Computed values

According to DFT (PBE), CdZn3O4 (space group Pm) (biaxially strained by -3% in the (001) plane) has a volume of 13.1 Å³/atom.